Computed values

formula & symmetry & system & method & remark & result \\
\hline
CuMgInTe3 & Cm & - & DFT-HSE06 & - & calculated direct band gap 1.41 eV \\
GaInO₃ & R3̄ & - & DFT-r2SCAN & - & ρ_calc 6.94 g cm⁻³; decomposition energy (negative if stable) 44 meV atom⁻¹; atomisation energy per atom 4.68 eV per atom \\
Lu3Pd & Pnma & (031) surface & DFT-r2SCAN & - & work function 3.48 eV \\
Ga₂Ag₂TeSe₃ & C2 & - & HSE06 with spin-orbit coupling & - & minimum direct gap minus fundamental gap from HSE06 with spin-orbit coupling 0.00 eV; HSE06 energy gap without minus with spin-orbit interaction 0.11 eV \\
Co2AlSi2 & P-3m1 & - & DFT-PBEsol & - & bulk modulus B 193 GPa \\
GaAl2P3 & Cc & - & DFT-r2SCAN & no self-trapped carrier was found & stabilisation energy of the self-trapped hole relative to the delocalised hole 0.00 eV \\
GeSeS & P2₁/c & Te incorporated on the Ge sublattice & the study of a defect in HSE06 (with r2SCAN+rVV10's lattice and size correction) & - & donor level below the CBM (HSE06) 2.02 eV; deepest defect transition level measured from the nearer of the VBM and CBM (HSE06) 0.71 eV \\
GaSc₃N & Pm3̄m & - & DFT-PBEsol & - & modulus of rigidity 94 GPa; elastic modulus (E) 223 GPa \\